DFT results

DD-RSH-CAM gives Ag at the Si position in β-trisilicon tetranitride [P6<sub>3</sub>/m] a displacement of the Ag atom from the lattice site (charge +1) of 0.09 Å.